Relaxed structures from a DFT study of these cases:
- a (101) superlattice of rutile TiO2 and GeO2; 1 and 3 cation planes in turn, stress-free
- rutile GeO2; stress-free

They can include metastable forms, forms that only their symmetry keeps from distorting, and reference structures, such as a clean host or a free molecule. Many lattices were held, and may come from another functional. Learned potentials proposed many of the starting structures, and made any amorphous part.

A crystal, started in the rutile structure (Ge3TiO8), relaxed in PBEsol with the lattice free:
{"group": "P2_1/c", "cell": {"a": 9.83, "b": 4.458, "c": 5.316, "beta": 96.07}, "sites": [["Ge", "2d", 0.5, 0, 0.5], ["Ge", "4e", 0.2542, 0.0024, 0.7524], ["O", "4e", 0.082, 0.6871, 0.2252], ["O", "4e", 0.1781, 0.2001, 0.0202], ["O", "4e", 0.3286, 0.6949, 0.9806], ["O", "4e", 0.4254, 0.1932, 0.7699], ["Ti", "2a", 0, 0, 0]]}

A crystal, started in the rutile structure (Ge3TiO8), relaxed in r2SCAN+rVV10 with the lattice free:
{"group": "P2_1/c", "cell": {"a": 9.805, "b": 4.441, "c": 5.298, "beta": 96.18}, "sites": [["Ge", "2d", 0.5, 0, 0.5], ["Ge", "4e", 0.2546, 0.0024, 0.7523], ["O", "4e", 0.0824, 0.687, 0.2241], ["O", "4e", 0.179, 0.2008, 0.02], ["O", "4e", 0.3286, 0.6954, 0.98], ["O", "4e", 0.4257, 0.1938, 0.7705], ["Ti", "2a", 0, 0, 0]]}

A crystal, started in the rutile structure (Ge3TiO8), relaxed in LDA with the lattice free:
{"group": "P2_1/c", "cell": {"a": 9.766, "b": 4.415, "c": 5.269, "beta": 96.25}, "sites": [["Ge", "2d", 0.5, 0, 0.5], ["Ge", "4e", 0.2543, 0.0023, 0.7532], ["O", "4e", 0.0821, 0.6874, 0.225], ["O", "4e", 0.1784, 0.2006, 0.0211], ["O", "4e", 0.3285, 0.6953, 0.9805], ["O", "4e", 0.4257, 0.1938, 0.7706], ["Ti", "2a", 0, 0, 0]]}
